SG4 predicts that double perovskite NaLa2TaO6 ((010) plane strained biaxially by -0.8%) has an atomic volume of 13.6 A^3/atom.
PBEsol predicts that Zr4W in #87 has a lowest q = 0 optical phonon frequency ν_opt (minus sign if imaginary) of 93.46 cm-1.